a-In–Ga–Zn–O with cation ratio In:Ga:Zn = 2:1:2, O atom (bonded to 1 In and 3 Zn; 2.84 Å from the defect) at interstitial H (charge -1; as a hydroxyl; nearest metals In at 2.6 Å, In at 2.6 Å, Zn at 2.7 Å, Zn at 2.8 Å and Zn at 3.0 Å) / HSE06 on r2SCAN geometries (remark: such values missed their lab check; a learned potential made the glass; it may ionize in a larger cell; metals trap two of the electrons, and in HSE06 such forms are almost never as stable as charge +1; includes a lasting rearrangement of the glass) / quadrupole coupling C_Q of ¹⁷O -3.27 MHz